Computed values

exit-channel complex of the gas-phase AlCl3 + Al(CH3)3 → Al(CH3)Cl2 + Al(CH3)2Cl ligand exchange, singlet state
functional: ωB97X-D3(BJ)
S − S(separated reactants) at 298 K and 1 bar: -162.6 J/(mol K)
Cl···Al separation in the additional bonding contact between the reactants: 2.31 Å
order of the additional chlorine-aluminum bond between the two reacting species from Mayer analysis: 0.59
Hirshfeld fragment charge (first reactant): 0.05 e